Simulation summary

ordered Sn0.125Si0.375Ge0.5 (P3m1), neutral Si-site vacancy (site 1 of 3), 32-atom supercell, elemental reference states | PET-MAD-S 1.6 (machine-learned potential) | E_form: 3.35 eV
CsICl2 (R-3m), neutral native Cl interstitial, 32-atom supercell, elemental reference states | DFT-LDA | E_form: 1.13 eV
LaNi2Si (R-3m), neutral La vacancy, 32-atom cell, from the pure elements | PET-OMat-S (machine-learned potential) | E_form: 3.31 eV
Ni2PtIrSi4 (Pm), neutral Ni-on-Pt antisite, 32-atom supercell, elemental reference states | PET-OMat-S (machine-learned potential) | E_form: 0.45 eV